Crystal & Symmetry & System & Functional & Remark & Result \\
\hline
orthorhombic Mo$_3$Nb & Immm & - & DFT (PBEsol) & - & cell volume per atom 15.8 Å³/atom \\
IrCo2Ni2 & P4/n & - & DFT (PBEsol) & doubtful: two programs disagree under PBEsol & magnetic moment per atom 0.73 Bohr magnetons per atom \\
MnSe & P-3m1 & +2% biaxial strain in the (0001) plane & r2SCAN meta-GGA & - & largest atomic spin magnetic moment 4.224 μ_B \\
monoclinic C$_{24}$H$_{14}$N$_2$O$_2$S$_2$ & P2$_1$/c & - & DFT (PBEsol) & doubtful: it includes the strain energy of another functional's geometry & E$_f$ -0.06 eV/atom \\
tetragonal AlCoIrMn & P4/nmm & - & PET-OMat-S (machine-learned potential) & - & cell volume per atom 13.0 Å³/atom \\
orthorhombic Ru$_4$Fe$_5$Si$_3$ & Imm2 & - & DFT (PBEsol) & - & average DOS within approximately ±0.4 eV of the Fermi level 0.744 states/eV per atom; spin polarisation in the vicinity of the Fermi level 23.91 %; largest atomic spin magnetic moment 2.735 μ_B \\
cubic ZnIrCrTi & F$\bar{4}$3m & ↑↑↓↓ & AM05 & - & magnetic moment per atom 0.00 Bohr magnetons per atom \\
orthorhombic Ga$_2$ZnAu & Cmcm & fixed CuZnGa$_2$ cell & r2SCAN meta-GGA & - & average DOS within approximately ±0.2 eV of the Fermi level 0.213 states/eV per atom \\
trigonal VSiC$_2$ & P3m1 & ε = +1% along [11$\bar{2}$0], all other strain components zero & DFT-LDA & - & average DOS within approximately ±0.4 eV of the Fermi level 0.403 states/eV per atom \\
rhombohedral BiAg$_6$SbO$_8$ & R3 & fixed Ag$_6$BiAsO$_8$ cell & r2SCAN meta-GGA & - & avg. NN distance r$_{NN}$ 2.090 angstrom; ⟨d⟩ from the Sb site to its 4 NNs 1.948 angstrom \\
monoclinic Bi$_4$SrBaO$_{12}$ & C2/m & - & optPBE-vdW & - & calculated electronic band gap 1.37 eV \\
B1 yttrium nitride & - & uniaxial [001] strain of +1.5% & DFT-LDA & - & E$_{strained}$ − E$_{unstrained}$ 3.156 meV per atom; uniaxial stress (tension positive) 4.707 GPa \\
tetragonal SnCa$_6$SiO$_2$ & P4/mmm & - & HSE06 hybrid DFT & - & calculated E$_g$ (direct) 0.425 eV \\
orthorhombic CrTl$_2$FCl$_3$ & Immm & - & HISS & - & magnetic moment per atom 0.57 Bohr magnetons per atom \\
triclinic C$_5$H$_6$N$_2$O$_5$ & P$\bar{1}$ & under an applied pressure of 2 GPa & DFT-LDA & - & hole effective mass m$_h$* harmonically averaged over directions 1.961 m₀ \\
trigonal barium zincate & P3$_1$21 & - & r2SCANh & - & calculated E$_g$ (direct) 3.713 eV \\